Relaxed structures from a DFT study of CH3C(C)O adsorbed on Si-terminated MnP-type RhSi(011) (axes b < a < c) precovered with 15.2 Si per nm²

They can include metastable forms and reference structures, such as a clean host or a free molecule. Learned potentials proposed many of the starting structures, and made any amorphous part.

A slab (C3H3ORh48Si72), relaxed in rev-vdW-DF2 with the first 48 atoms held:
127
Lattice="13.2151 0 0 -5.5688 11.9845 0 0 0 27.5" pbc="T T F"
Si 12.645 1.027 6
Si 5.431 1.414 6
Si 7.949 4.023 6
Si 0.735 4.41 6
Si 3.253 7.019 6
Si 9.255 7.406 6
Si -1.443 10.016 6
Si 4.559 10.403 6
Rh 10.353 0.718 6.726
Rh 1.421 2.201 6.726
Rh 5.657 3.714 6.726
Rh 9.94 5.197 6.726
Rh 0.961 6.71 6.726
Rh 5.244 8.194 6.726
Rh -3.735 9.707 6.726
Rh 0.548 11.19 6.726
Rh 3.475 0.243 6.992
Rh 7.711 1.756 6.992
Rh -1.221 3.239 6.992
Rh 3.015 4.752 6.992
Rh 7.298 6.235 6.992
Rh -1.681 7.748 6.992
Rh 2.602 9.231 6.992
Rh 6.838 10.744 6.992
Si 3.701 2.543 7.718
Si 9.702 2.93 7.718
Si -0.995 5.539 7.718
Si 5.006 5.926 7.718
Si 7.524 8.535 7.718
Si 0.31 8.922 7.718
Si 2.828 11.531 7.718
Si -4.386 11.918 7.718
Si 0.161 2.173 8.795
Si 6.162 2.559 8.795
Si 8.68 5.169 8.795
Si 1.466 5.556 8.795
Si 3.984 8.165 8.795
Si -3.23 8.552 8.795
Si -0.712 11.161 8.795
Si 5.289 11.548 8.795
Rh 6.848 0.35 9.521
Rh 11.084 1.863 9.521
Rh 2.152 3.346 9.521
Rh 6.388 4.859 9.521
Rh -2.544 6.343 9.521
Rh 1.692 7.856 9.521
Rh 5.975 9.339 9.521
Rh -3.004 10.852 9.521
Rh 4.224 1.404 9.833
Rh 8.44 2.92 9.807
Rh -0.48 4.391 9.785
Rh 3.755 5.914 9.758
Rh 8.046 7.394 9.791
Rh -0.94 8.919 9.81
Rh 3.354 10.397 9.762
Rh 7.583 11.922 9.778
Si 8.247 9.719 10.442
Si 9.088 0.733 10.477
Si 1.937 1.074 10.522
Si 4.439 3.711 10.486
Si 10.458 4.063 10.496
Si -0.279 6.691 10.514
Si 5.75 7.058 10.508
Si 1.054 10.102 10.475
Si 5.647 0.394 11.629
Si 11.65 0.755 11.577
Si 0.931 3.38 11.575
Si 6.922 3.736 11.641
Si 9.419 6.323 11.594
Si 2.238 6.75 11.565
Si 4.768 9.336 11.584
Si -2.456 9.793 11.635
Rh 2.439 9.033 12.218
Rh 2.936 4.584 12.267
Rh 6.795 10.512 12.279
Rh -1.348 3.094 12.385
Rh 7.104 6.054 12.364
Rh -1.774 7.508 12.359
Rh 8.81 8.506 12.413
Rh 3.287 0.114 12.518
Rh 7.629 1.541 12.546
Rh 9.186 4.039 12.55
Rh 4.092 11.491 12.451
Rh 0.659 1.12 12.612
Rh 4.943 2.581 12.606
Rh 0.301 5.58 12.626
Rh 4.486 7.126 12.603
Rh -0.215 10.08 12.555
Si 0.562 7.896 13.223
Si 10.016 1.748 13.288
Si 2.644 2.423 13.318
Si -2.09 5.319 13.259
Si 6.571 8.278 13.331
Si -4.237 10.817 13.294
Si 5.194 4.908 13.371
Si 1.892 11.153 13.373
Si 3.477 8.574 14.393
Si 6.241 1.401 14.524
Si -0.833 1.816 14.49
Si 1.828 4.682 14.455
Si -0.874 11.501 14.478
Si -0.514 4.148 14.722
Si 4.495 10.784 14.708
Si 7.101 6.173 14.795
Si -2.057 7.588 14.812
Si 6.756 10.445 14.755
Si 2.548 0.461 14.923
Si 8.362 2.599 14.876
Si 8.995 4.85 14.874
Si 3.549 6.244 14.934
Si 9.139 8.693 14.874
Si -0.392 9.228 15.082
Si 4.753 3.018 15.182
Si 1.832 9.895 15.463
Si 10.346 1.614 15.848
Si 2.496 2.697 15.844
Si -2.16 5.461 15.889
Si 7.004 8.282 15.893
Si -4.4 10.794 15.91
Si 5.346 5.127 15.993
C 3.987 11.893 16.095
O 2.188 10.583 16.973
C 3.029 11.669 17.038
H 7.253 0.966 18.1
C 8.27 0.552 18.209
H 8.985 1.377 18.315
H 2.707 11.931 19.129

A slab (C3H3ORh48Si72), relaxed in rev-vdW-DF2 with the first 48 atoms held:
127
Lattice="13.2151 0 0 -5.5688 11.9845 0 0 0 27.5" pbc="T T F"
Si 12.645 1.027 6
Si 5.431 1.414 6
Si 7.949 4.023 6
Si 0.735 4.41 6
Si 3.253 7.019 6
Si 9.255 7.406 6
Si -1.443 10.016 6
Si 4.559 10.403 6
Rh 10.353 0.718 6.726
Rh 1.421 2.201 6.726
Rh 5.657 3.714 6.726
Rh 9.94 5.197 6.726
Rh 0.961 6.71 6.726
Rh 5.244 8.194 6.726
Rh -3.735 9.707 6.726
Rh 0.548 11.19 6.726
Rh 3.475 0.243 6.992
Rh 7.711 1.756 6.992
Rh -1.221 3.239 6.992
Rh 3.015 4.752 6.992
Rh 7.298 6.235 6.992
Rh -1.681 7.748 6.992
Rh 2.602 9.231 6.992
Rh 6.838 10.744 6.992
Si 3.701 2.543 7.718
Si 9.702 2.93 7.718
Si -0.995 5.539 7.718
Si 5.006 5.926 7.718
Si 7.524 8.535 7.718
Si 0.31 8.922 7.718
Si 2.828 11.531 7.718
Si -4.386 11.918 7.718
Si 0.161 2.173 8.795
Si 6.162 2.559 8.795
Si 8.68 5.169 8.795
Si 1.466 5.556 8.795
Si 3.984 8.165 8.795
Si -3.23 8.552 8.795
Si -0.712 11.161 8.795
Si 5.289 11.548 8.795
Rh 6.848 0.35 9.521
Rh 11.084 1.863 9.521
Rh 2.152 3.346 9.521
Rh 6.388 4.859 9.521
Rh -2.544 6.343 9.521
Rh 1.692 7.856 9.521
Rh 5.975 9.339 9.521
Rh -3.004 10.852 9.521
Rh 4.222 1.399 9.829
Rh 8.439 2.918 9.816
Rh -0.48 4.397 9.774
Rh 3.762 5.916 9.75
Rh 8.053 7.402 9.8
Rh -0.948 8.919 9.814
Rh 3.357 10.408 9.798
Rh 7.585 11.919 9.793
Si 9.094 0.725 10.519
Si 1.952 1.052 10.524
Si 4.462 3.702 10.459
Si 10.447 4.083 10.473
Si -0.289 6.7 10.5
Si 5.761 7.067 10.485
Si 8.248 9.719 10.471
Si 1.047 10.09 10.477
Si 0.913 3.347 11.547
Si 2.238 6.732 11.543
Si 5.642 0.407 11.621
Si 11.635 0.754 11.575
Si 9.434 6.366 11.608
Si 4.776 9.378 11.609
Si -2.459 9.792 11.649
Si 6.908 3.762 11.657
Rh 2.935 4.545 12.175
Rh 2.446 9.023 12.225
Rh -1.364 3.096 12.302
Rh 6.786 10.538 12.326
Rh 7.09 6.07 12.374
Rh -1.754 7.537 12.425
Rh 7.64 1.58 12.546
Rh 9.181 4.08 12.539
Rh 4.48 7.129 12.496
Rh 8.796 8.528 12.467
Rh 3.307 0.095 12.562
Rh 0.654 1.12 12.587
Rh 4.94 2.571 12.597
Rh 0.297 5.561 12.564
Rh -0.191 10.053 12.609
Rh 4.107 11.547 12.55
Si -2.088 5.326 13.248
Si 1.816 11.225 13.248
Si 10.026 1.852 13.313
Si 2.641 2.393 13.307
Si 5.113 4.932 13.325
Si 0.609 7.813 13.281
Si 6.5 8.291 13.311
Si -4.235 10.838 13.335
Si 1.889 4.663 14.339
Si -0.746 2.023 14.444
Si 2.918 8.284 14.418
Si 6.267 1.466 14.532
Si -0.757 11.525 14.541
Si -0.449 4.302 14.725
Si 7.036 6.203 14.786
Si -2.227 7.608 14.82
Si 6.737 10.461 14.77
Si 8.941 4.846 14.864
Si 4.805 11.652 14.939
Si 2.64 0.416 14.97
Si 8.394 2.571 14.973
Si 8.995 8.707 14.956
Si -0.534 9.222 15.033
Si 4.704 3.018 15.171
C 0.993 8.057 15.246
Si 2.891 10.473 15.208
Si 3.244 6.21 15.458
Si 2.444 2.677 15.812
Si 10.519 1.756 15.892
Si 5.277 5.131 15.938
Si -2.209 5.481 15.885
Si 6.825 8.303 15.909
Si -4.424 10.832 15.939
C 1.143 7.431 16.495
O 2.193 6.661 16.8
H -0.527 8.376 17.514
C 0.276 7.651 17.693
H -0.175 6.693 18.003
H 0.905 7.997 18.528

A slab (C3H3ORh48Si72), relaxed in rev-vdW-DF2 with the first 48 atoms held:
127
Lattice="13.2151 0 0 -5.5688 11.9845 0 0 0 27.5" pbc="T T F"
Si 12.645 1.027 6
Si 5.431 1.414 6
Si 7.949 4.023 6
Si 0.735 4.41 6
Si 3.253 7.019 6
Si 9.255 7.406 6
Si -1.443 10.016 6
Si 4.559 10.403 6
Rh 10.353 0.718 6.726
Rh 1.421 2.201 6.726
Rh 5.657 3.714 6.726
Rh 9.94 5.197 6.726
Rh 0.961 6.71 6.726
Rh 5.244 8.194 6.726
Rh -3.735 9.707 6.726
Rh 0.548 11.19 6.726
Rh 3.475 0.243 6.992
Rh 7.711 1.756 6.992
Rh -1.221 3.239 6.992
Rh 3.015 4.752 6.992
Rh 7.298 6.235 6.992
Rh -1.681 7.748 6.992
Rh 2.602 9.231 6.992
Rh 6.838 10.744 6.992
Si 3.701 2.543 7.718
Si 9.702 2.93 7.718
Si -0.995 5.539 7.718
Si 5.006 5.926 7.718
Si 7.524 8.535 7.718
Si 0.31 8.922 7.718
Si 2.828 11.531 7.718
Si -4.386 11.918 7.718
Si 0.161 2.173 8.795
Si 6.162 2.559 8.795
Si 8.68 5.169 8.795
Si 1.466 5.556 8.795
Si 3.984 8.165 8.795
Si -3.23 8.552 8.795
Si -0.712 11.161 8.795
Si 5.289 11.548 8.795
Rh 6.848 0.35 9.521
Rh 11.084 1.863 9.521
Rh 2.152 3.346 9.521
Rh 6.388 4.859 9.521
Rh -2.544 6.343 9.521
Rh 1.692 7.856 9.521
Rh 5.975 9.339 9.521
Rh -3.004 10.852 9.521
Rh 4.23 1.403 9.842
Rh 8.449 2.93 9.814
Rh -0.471 4.399 9.775
Rh 3.754 5.917 9.777
Rh 8.044 7.399 9.792
Rh -0.957 8.901 9.775
Rh 3.37 10.414 9.789
Rh 7.585 11.922 9.786
Si 1.055 10.087 10.421
Si 9.092 0.738 10.495
Si 1.95 1.069 10.511
Si 4.426 3.717 10.503
Si 10.464 4.077 10.483
Si -0.282 6.697 10.523
Si 5.745 7.071 10.511
Si 8.242 9.721 10.456
Si 5.656 0.389 11.634
Si 11.658 0.764 11.583
Si 0.964 3.383 11.581
Si 6.936 3.748 11.629
Si 9.419 6.347 11.595
Si 2.225 6.748 11.565
Si 4.774 9.355 11.614
Si -2.469 9.772 11.632
Rh 2.446 9.078 12.196
Rh -1.337 3.1 12.325
Rh 2.951 4.598 12.345
Rh 6.773 10.531 12.3
Rh 7.099 6.07 12.35
Rh -1.783 7.508 12.369
Rh 8.783 8.516 12.44
Rh -0.2 9.995 12.433
Rh 3.335 0.082 12.544
Rh 7.616 1.562 12.457
Rh 4.09 11.53 12.499
Rh 0.676 1.102 12.572
Rh 4.957 2.577 12.576
Rh 9.197 4.074 12.551
Rh 0.3 5.57 12.586
Rh 4.471 7.148 12.61
Si -2.071 5.328 13.25
Si 10.025 1.813 13.291
Si 2.675 2.35 13.34
Si 5.242 4.877 13.321
Si 0.596 7.848 13.331
Si 6.524 8.282 13.33
Si -4.245 10.826 13.318
Si 1.791 11.225 13.269
Si -0.723 1.924 14.42
Si 2.885 8.227 14.361
Si -0.871 11.246 14.43
Si 1.833 4.461 14.534
Si 6.672 1.499 14.695
Si -0.494 4.215 14.722
Si 6.662 10.431 14.747
Si 3.518 6.019 14.789
Si 7.1 6.15 14.781
Si -2.141 7.539 14.826
Si 9.065 4.895 14.902
Si 9.065 8.674 14.913
Si 4.591 11.452 14.908
Si 2.678 0.347 14.988
C 0.964 11.629 14.982
Si 8.649 2.652 15.105
Si 4.872 2.898 15.109
Si -0.44 9.062 15.106
Si 10.615 1.524 15.884
Si 2.65 2.561 15.894
Si 5.348 5.047 15.949
Si 6.896 8.263 15.887
Si 3.155 9.972 15.94
Si -4.454 10.787 15.893
Si -2.123 5.47 15.966
C 1.36 10.774 16.214
O 0.531 9.567 16.374
H 7.558 0.394 17.528
C 1.274 11.54 17.524
H 0.256 11.948 17.652
H 1.498 10.883 18.376

A slab (C3H3ORh48Si72), relaxed in rev-vdW-DF2 with the first 48 atoms held:
127
Lattice="13.2151 0 0 -5.5688 11.9845 0 0 0 27.5" pbc="T T F"
Si 12.645 1.027 6
Si 5.431 1.414 6
Si 7.949 4.023 6
Si 0.735 4.41 6
Si 3.253 7.019 6
Si 9.255 7.406 6
Si -1.443 10.016 6
Si 4.559 10.403 6
Rh 10.353 0.718 6.726
Rh 1.421 2.201 6.726
Rh 5.657 3.714 6.726
Rh 9.94 5.197 6.726
Rh 0.961 6.71 6.726
Rh 5.244 8.194 6.726
Rh -3.735 9.707 6.726
Rh 0.548 11.19 6.726
Rh 3.475 0.243 6.992
Rh 7.711 1.756 6.992
Rh -1.221 3.239 6.992
Rh 3.015 4.752 6.992
Rh 7.298 6.235 6.992
Rh -1.681 7.748 6.992
Rh 2.602 9.231 6.992
Rh 6.838 10.744 6.992
Si 3.701 2.543 7.718
Si 9.702 2.93 7.718
Si -0.995 5.539 7.718
Si 5.006 5.926 7.718
Si 7.524 8.535 7.718
Si 0.31 8.922 7.718
Si 2.828 11.531 7.718
Si -4.386 11.918 7.718
Si 0.161 2.173 8.795
Si 6.162 2.559 8.795
Si 8.68 5.169 8.795
Si 1.466 5.556 8.795
Si 3.984 8.165 8.795
Si -3.23 8.552 8.795
Si -0.712 11.161 8.795
Si 5.289 11.548 8.795
Rh 6.848 0.35 9.521
Rh 11.084 1.863 9.521
Rh 2.152 3.346 9.521
Rh 6.388 4.859 9.521
Rh -2.544 6.343 9.521
Rh 1.692 7.856 9.521
Rh 5.975 9.339 9.521
Rh -3.004 10.852 9.521
Rh 4.227 1.401 9.834
Rh 8.441 2.918 9.808
Rh -0.475 4.399 9.776
Rh 3.754 5.915 9.771
Rh 8.049 7.397 9.792
Rh -0.949 8.913 9.806
Rh 3.374 10.42 9.752
Rh 7.588 11.922 9.788
Si 1.055 10.105 10.437
Si 9.083 0.734 10.498
Si 1.946 1.067 10.524
Si 4.436 3.709 10.492
Si 10.458 4.075 10.486
Si -0.3 6.701 10.534
Si 5.748 7.061 10.51
Si 8.247 9.718 10.452
Si 5.664 0.39 11.638
Si 11.653 0.745 11.581
Si 0.939 3.37 11.574
Si 6.936 3.718 11.63
Si 9.451 6.345 11.611
Si 2.203 6.724 11.558
Si 4.785 9.332 11.61
Si -2.453 9.778 11.65
Rh 2.465 9.039 12.067
Rh -1.355 3.083 12.325
Rh 2.946 4.582 12.3
Rh 7.105 6.047 12.335
Rh 6.788 10.515 12.297
Rh 8.799 8.499 12.43
Rh 3.307 0.082 12.53
Rh 9.185 4.039 12.543
Rh -1.733 7.561 12.459
Rh -0.191 10.053 12.504
Rh 4.105 11.484 12.455
Rh 0.668 1.111 12.604
Rh 7.635 1.542 12.556
Rh 4.948 2.575 12.602
Rh 0.289 5.54 12.579
Rh 4.474 7.125 12.603
Si -2.096 5.331 13.243
Si 10.021 1.762 13.29
Si 2.654 2.387 13.323
Si 5.232 4.884 13.32
Si 0.566 7.868 13.309
Si 6.541 8.257 13.317
Si -4.262 10.813 13.306
Si 1.878 11.096 13.344
Si 2.713 8.209 14.301
Si -0.804 1.897 14.444
Si 6.241 1.345 14.528
Si 1.797 4.528 14.483
Si -0.834 11.407 14.457
Si -0.532 4.195 14.713
Si 3.511 6.063 14.783
Si 7.109 6.122 14.771
Si 6.597 10.358 14.764
Si 2.547 0.414 14.918
Si 9.01 4.787 14.887
Si -1.883 7.745 14.904
Si -4.005 8.722 14.863
Si 4.493 11.362 14.926
Si 8.4 2.503 14.952
Si 4.761 2.985 15.166
Si 2.506 10.209 15.48
Si 10.449 1.495 15.835
Si -2.155 5.537 15.848
Si 2.518 2.622 15.866
Si 7.078 8.232 15.885
Si -0.638 9.536 15.895
Si -4.5 10.794 15.88
Si 5.323 5.109 15.966
C 1.092 9.926 16.586
O -0.932 9.908 17.599
C 0.407 10.23 17.73
C 0.819 10.87 19.003
H 1.899 11.059 19.015
H 0.277 11.819 19.136
H 0.549 10.223 19.853

A slab (C3H3ORh48Si72), relaxed in rev-vdW-DF2 with the first 48 atoms held:
127
Lattice="13.2151 0 0 -5.5688 11.9845 0 0 0 27.5" pbc="T T F"
Si 12.645 1.027 6
Si 5.431 1.414 6
Si 7.949 4.023 6
Si 0.735 4.41 6
Si 3.253 7.019 6
Si 9.255 7.406 6
Si -1.443 10.016 6
Si 4.559 10.403 6
Rh 10.353 0.718 6.726
Rh 1.421 2.201 6.726
Rh 5.657 3.714 6.726
Rh 9.94 5.197 6.726
Rh 0.961 6.71 6.726
Rh 5.244 8.194 6.726
Rh -3.735 9.707 6.726
Rh 0.548 11.19 6.726
Rh 3.475 0.243 6.992
Rh 7.711 1.756 6.992
Rh -1.221 3.239 6.992
Rh 3.015 4.752 6.992
Rh 7.298 6.235 6.992
Rh -1.681 7.748 6.992
Rh 2.602 9.231 6.992
Rh 6.838 10.744 6.992
Si 3.701 2.543 7.718
Si 9.702 2.93 7.718
Si -0.995 5.539 7.718
Si 5.006 5.926 7.718
Si 7.524 8.535 7.718
Si 0.31 8.922 7.718
Si 2.828 11.531 7.718
Si -4.386 11.918 7.718
Si 0.161 2.173 8.795
Si 6.162 2.559 8.795
Si 8.68 5.169 8.795
Si 1.466 5.556 8.795
Si 3.984 8.165 8.795
Si -3.23 8.552 8.795
Si -0.712 11.161 8.795
Si 5.289 11.548 8.795
Rh 6.848 0.35 9.521
Rh 11.084 1.863 9.521
Rh 2.152 3.346 9.521
Rh 6.388 4.859 9.521
Rh -2.544 6.343 9.521
Rh 1.692 7.856 9.521
Rh 5.975 9.339 9.521
Rh -3.004 10.852 9.521
Rh 4.223 1.396 9.809
Rh 8.448 2.93 9.829
Rh -0.477 4.393 9.774
Rh 3.754 5.917 9.766
Rh 8.048 7.399 9.793
Rh -0.946 8.912 9.8
Rh 3.367 10.405 9.778
Rh 7.582 11.926 9.794
Si 1.058 10.085 10.442
Si 9.098 0.739 10.472
Si 1.951 1.073 10.493
Si 4.425 3.713 10.475
Si 10.463 4.074 10.495
Si -0.289 6.691 10.516
Si 5.746 7.068 10.498
Si 8.239 9.722 10.459
Si 5.609 0.362 11.603
Si 11.632 0.758 11.6
Si 0.936 3.371 11.569
Si 6.933 3.712 11.633
Si 9.434 6.335 11.603
Si 2.224 6.726 11.556
Si 4.785 9.333 11.622
Si -2.466 9.772 11.64
Rh 2.467 9.037 12.209
Rh -1.364 3.086 12.329
Rh 2.934 4.569 12.293
Rh 7.106 6.039 12.317
Rh 6.78 10.511 12.318
Rh -1.771 7.517 12.381
Rh 8.795 8.5 12.433
Rh 4.108 11.515 12.439
Rh 3.297 0.085 12.512
Rh 0.659 1.104 12.549
Rh 7.576 1.494 12.457
Rh 4.94 2.564 12.527
Rh -0.204 10.018 12.513
Rh 9.177 4.045 12.562
Rh 0.289 5.558 12.586
Rh 4.474 7.1 12.607
Si 1.849 11.166 13.237
Si 2.662 2.356 13.317
Si 5.226 4.861 13.297
Si -2.081 5.326 13.274
Si 0.586 7.844 13.266
Si 6.535 8.23 13.309
Si -4.267 10.823 13.31
Si 9.939 1.801 13.358
Si -0.635 1.974 14.379
Si 2.87 8.242 14.407
Si 1.857 4.511 14.496
Si -0.803 11.425 14.462
Si 6.405 1.205 14.577
Si 7.147 6.059 14.741
Si -0.462 4.262 14.768
Si 3.56 6.057 14.832
Si -1.976 7.708 14.822
Si 6.594 10.284 14.775
Si 4.506 11.298 14.848
Si 2.603 0.346 14.934
Si 9.12 4.818 14.946
Si 9.154 8.71 14.891
Si 4.851 2.899 15.053
Si -0.16 9.207 15.136
Si 2.373 10.388 15.432
Si 8.948 2.587 15.546
Si 10.87 1.299 15.816
Si 2.625 2.579 15.845
Si 5.386 5.007 15.942
Si -2.079 5.603 15.93
Si 7.039 8.156 15.889
Si -4.506 10.787 15.899
C 7.631 1.349 15.989
O 1.866 11.139 16.91
C 7.834 0.462 17.017
C 8.503 0.739 18.322
H 8.799 1.79 18.422
H 9.385 0.089 18.454
H 7.798 0.49 19.133
